## Mg2CoNi3 in P63/mmc
r2SCAN meta-GGA results
ρ: 6.08 g cm⁻³
energy relative to competing phases: 13 meV per atom
cohesive energy (E_coh): 3.79 eV atom⁻¹
D(E_F): 0.68 per eV per atom

## Ta4W4PtC4N3 in P-6m2
GGA-PBEsol results
ρ: 16.19 g cm⁻³
energy relative to competing phases: 67 meV per atom
D(E_F): 0.31 per eV per atom

## tetragonal NaLi2Ti4Nb4Ga9 in P4/nmm
r2SCAN+rVV10 results
ρ: 5.93 g cm⁻³
energy relative to competing phases: 80 meV per atom
cohesive energy (E_coh): 4.29 eV atom⁻¹
D(E_F): 0.43 per eV per atom

## rhombohedral Na4Hf3Be8 in R-3m
r2SCAN+rVV10 results
ρ: 4.05 g cm⁻³
cohesive energy (E_coh): 3.70 eV atom⁻¹
D(E_F): 0.42 per eV per atom

## monoclinic Ni9OsPt2 in C2/m
r2SCAN meta-GGA results
ρ: 13.10 g cm⁻³
cohesive energy (E_coh): 5.12 eV atom⁻¹
D(E_F): 1.121 per eV per atom

## orthorhombic GaSeI in Pca2_1
r2SCAN+rVV10 results
ρ: 4.78 g cm⁻³
energy relative to competing phases: -17 meV per atom
cohesive energy (E_coh): 3.04 eV atom⁻¹
measured: GaSeI (phase not stated): density = 4.23 g/cm³

## RbNi12CuZn9Sb2 in P4mm
r2SCAN meta-GGA results
ρ: 7.96 g cm⁻³
energy relative to competing phases: 17 meV per atom
cohesive energy (E_coh): 3.39 eV atom⁻¹
D(E_F): 0.29 per eV per atom

## rhombohedral YInSe2 in R-3m
r2SCAN+rVV10 results
ρ: 5.34 g cm⁻³
energy relative to competing phases: 32 meV per atom
cohesive energy (E_coh): 4.59 eV atom⁻¹

## orthorhombic InSn2Te2Br in Cmcm
r2SCAN+rVV10 results
ρ: 6.07 g cm⁻³
cohesive energy (E_coh): 3.08 eV atom⁻¹
D(E_F): 0.017 per eV per atom

## LiHCO3 in P21/c
r2SCAN+rVV10 results
ρ: 2.32 g cm⁻³
energy relative to competing phases: -16 meV per atom
cohesive energy (E_coh): 5.02 eV atom⁻¹

## tetragonal Zr2As in I4/mmm
r2SCAN+rVV10 results
ρ: 7.29 g cm⁻³
energy relative to competing phases: 39 meV per atom
cohesive energy (E_coh): 6.04 eV atom⁻¹
D(E_F): 0.61 per eV per atom

## Ti21W2O48 in P222
r2SCAN+U results
ρ: 4.27 g cm⁻³
energy relative to competing phases: 20 meV per atom

## monoclinic B7C2N7 in Cm
r2SCAN meta-GGA results
ρ: 2.20 g cm⁻³
energy relative to competing phases: 44 meV per atom
cohesive energy (E_coh): 6.92 eV atom⁻¹

## SmNiGe in Pnma
r2SCAN meta-GGA results
ρ: 8.46 g cm⁻³
D(E_F): 0.72 per eV per atom

## Y3Ni2RhSb3 in Imm2
GGA-PBEsol results
ρ: 7.39 g cm⁻³
energy relative to competing phases: 39 meV per atom
D(E_F): 0.49 per eV per atom

## tetragonal RhCu12Ga3 in P4/mmm
r2SCAN meta-GGA results
ρ: 9.19 g cm⁻³
energy relative to competing phases: 60 meV per atom
cohesive energy (E_coh): 3.88 eV atom⁻¹
D(E_F): 0.32 per eV per atom

## tetragonal V4O in P4/nmm
r2SCAN meta-GGA results
ρ: 6.18 g cm⁻³
energy relative to competing phases: 30 meV per atom
cohesive energy (E_coh): 5.22 eV atom⁻¹
D(E_F): 0.86 per eV per atom

## hexagonal Mo3Au2N2 in P6_3/mmc
r2SCAN meta-GGA results
ρ: 13.01 g cm⁻³
energy relative to competing phases: 110 meV per atom
cohesive energy (E_coh): 4.96 eV atom⁻¹
D(E_F): 0.48 per eV per atom

## hexagonal Rb4Ca3WO8 in P6_3/mmc
r2SCAN+rVV10 results
ρ: 5.03 g cm⁻³
energy relative to competing phases: 105 meV per atom
cohesive energy (E_coh): 5.01 eV atom⁻¹

## cubic La2Pt2O7 in Fd-3m
GGA-PBEsol results
ρ: 9.00 g cm⁻³
energy relative to competing phases: 5 meV per atom

## tetragonal SrZnO2 in P4/mmm
r2SCAN meta-GGA results
ρ: 5.57 g cm⁻³
energy relative to competing phases: 164 meV per atom
cohesive energy (E_coh): 4.38 eV atom⁻¹

## monoclinic Cu6Sn5
r2SCAN meta-GGA results
ρ: 8.33 g cm⁻³
energy relative to competing phases: 19 meV per atom
cohesive energy (E_coh): 3.59 eV atom⁻¹
D(E_F): 0.30 per eV per atom
measured: Cu6Sn5 (η, P63/mmc): density = 8.28 g/cm³ (298 K)

## rhombohedral CaMgBiI in R-3m
r2SCAN+rVV10 results
ρ: 4.87 g cm⁻³
energy relative to competing phases: 13 meV per atom
cohesive energy (E_coh): 3.12 eV atom⁻¹

## cubic TiNi12Si3 in Im-3m
r2SCAN meta-GGA results
ρ: 8.16 g cm⁻³
energy relative to competing phases: 17 meV per atom
cohesive energy (E_coh): 5.09 eV atom⁻¹
D(E_F): 0.42 per eV per atom